Calculated properties

At the r2SCAN+rVV10 level, Al (100) [Fm-3m]/BN (110) [F-43m] (remark: this method failed a lab check: work of separation) shows a work of separation of 1.27 J/m2.
At the r2SCAN+rVV10 level, the La2SiO5 (−101) (X1 oxyorthosilicate structure)/Zn (0001) interface shows an interfacial spacing d of 2.30 Å.
According to r2SCAN+rVV10, AgAlS2 (101) [I-42d]/CaF2 (110) [Fm-3m], coincidence cell 2 has a work of separation of 0.928 J/m2, a minimum atom–atom distance between film and substrate of 1.73 Å and an interface dipole of 2.76 eV.
According to r2SCAN+rVV10 with HSE06 band edges, CrCl3 (0001) [R-3]/BaZnO2 (0001) [P3_121] has a valence band lineup (CrCl3 measured from BaZnO2) of -2.15 eV and a conduction band lineup (CrCl3 measured from BaZnO2) of -2.21 eV.
At the r2SCAN+rVV10 level, I4/mmm HfH2(101) on P-4m2 AlGaAs2(100) [zincblende (110)], fit 3 (remark: this method failed a lab check: work of separation) shows a work of separation of 1.26 J/m2.
At the r2SCAN+rVV10 with HSE06 band edges level, Bi2Te3 (0001) [R-3m]/GaSb (111)A [F-43m] shows a valence band lineup (Bi2Te3 measured from GaSb) of -1.22 eV and a conduction band lineup (Bi2Te3 measured from GaSb) of -1.57 eV.
According to r2SCAN+rVV10, Cs2PbCl6 (100) [Fm-3m]/GdNbO4 (010) [C2/c] has a work of separation of 0.253 J/m2, a minimum atom–atom distance between film and substrate of 3.02 Å and an interface dipole of -1.17 eV.
According to r2SCAN+rVV10, the Ti-terminated Ti2AlC (0001) (211 MAX structure)/Y (0001) interface has a work of separation of 3.11 J/m2, an interfacial work of adhesion (bounded above by 2γ of the metal) of 2.42 J/m2, a wetting angle of 0 ° and an interfacial spacing d of 2.85 Å.
According to r2SCAN+rVV10 with HSE06 band edges, the TiAl (101) [P4/mmm]/Tl2PtCl6 (110) [Fm-3m] contact (remark: this method failed a lab check: a barrier's change between two metals on one substrate) has a Schottky barrier Φn of 0.256 eV and a Schottky barrier Φp of 2.30 eV.
According to r2SCAN+rVV10, P-62m Pd2Ge(11-21) on Pmmn Ag3Sn(001) has a work of separation of 2.03 J/m2, a minimum atom–atom distance between film and substrate of 2.71 Å and a ΔΦ (Pd2Ge relative to Ag3Sn) of 0.575 eV.
At the r²SCAN level, Hf2N3Ti2 (C2/m) shows a net magnetization of 0.00 μB/atom.
According to r2SCAN+rVV10, GaAs (110) [F-43m]/NaCl (110) [Fm-3m], coincidence cell 3 has a work of separation of 0.651 J/m2, a minimum atom–atom distance between film and substrate of 2.56 Å and an interface dipole of 1.48 eV.
According to r2SCAN+rVV10 with HSE06 band edges, Ba2ZnN2 (001) [I4/mmm]/NaInSe2 (10-14) [R-3m] has a valence band lineup (Ba2ZnN2 measured from NaInSe2) of 1.36 eV and a conduction band lineup (Ba2ZnN2 measured from NaInSe2) of 0.762 eV.
According to r2SCAN+rVV10, LaTaO4 (001) [P2_1/c]/SrTiO3 (110) [Pm-3m], coincidence cell 2 has a work of separation of 1.30 J/m2, a minimum atom–atom distance between film and substrate of 2.15 Å and an interface dipole of 0.405 eV.
At the r2SCAN with HSE06 band edges level, the a-HfSiO4/Ga3Zr interface (remark: a learned potential made the glass; doubtful) shows a Schottky barrier Φp of 4.64 eV.
At the r2SCAN+rVV10 with HSE06 band edges level, P-4m2 AlInAs2(001) [zincblende (100)] on P-3m1 MgBe2N2(10-11) shows a valence band lineup (AlInAs2 measured from MgBe2N2) of 0.901 eV and a conduction band lineup (AlInAs2 measured from MgBe2N2) of -3.13 eV.
According to r2SCAN+rVV10, Mo (110) [Im-3m]/YScO3 (100) [Pnma] has a minimum atom–atom distance between film and substrate of 2.22 Å and an interface dipole of 1.96 eV.
At the r2SCAN+rVV10 level, W (100) [Im-3m]/CaO (100) [Fm-3m] (remark: this method failed a lab check: work of separation) shows a work of separation of 1.30 J/m2.
According to r2SCAN+rVV10, Au (111) [Fm-3m]/GdNbO4 (22-1) [C2/c], coincidence cell 3 (remark: this method failed a lab check: work of separation) has a work of separation of 0.718 J/m2.
According to r2SCAN+rVV10, Cr3Si (100) [Pm-3n]/Mg (0001) [P6_3/mmc], coincidence cell 3 has a work of separation of 2.32 J/m2, a minimum atom–atom distance between film and substrate of 2.59 Å and a ΔΦ (Cr3Si relative to Mg) of 0.975 eV.
At the r2SCAN+rVV10 level, IrO2 (110) [P4_2/mnm]/Cu (100) [Fm-3m], coincidence cell 4 shows a work of separation of 2.56 J/m2, a minimum atom–atom distance between film and substrate of 1.88 Å and a ΔΦ (IrO2 relative to Cu) of 1.51 eV.
At the HSE06 with r2SCAN's spin-orbit shift level, a bilayer with HfSe2 on top of HfS3 shows a computed Eg(HfS3) of 1.94 eV and a computed Eg(HfSe2) of 1.13 eV.
According to HSE06 + spin-orbit coupling, the GaP–In0.3125Ga0.6875P heterointerface, (001) orientation, at the in-plane lattice constant of AlP0.9375Sb0.0625 has a conduction band lineup (In0.3125Ga0.6875P measured from GaP) of 0.129 eV, a valence band lineup (GaP measured from In0.3125Ga0.6875P) of -0.0357 eV, a computed Eg(GaP) of 2.02 eV and a computed Eg(In0.3125Ga0.6875P) of 2.11 eV.
At the r2SCAN+rVV10 with HSE06 band edges level, P63/mmc Be(10-11) on Pna21 BiInO3(100), fit 3 (remark: this method failed a lab check: a barrier's change between two metals on one substrate) shows a Schottky barrier Φn of 1.46 eV and a Schottky barrier Φp of 2.38 eV.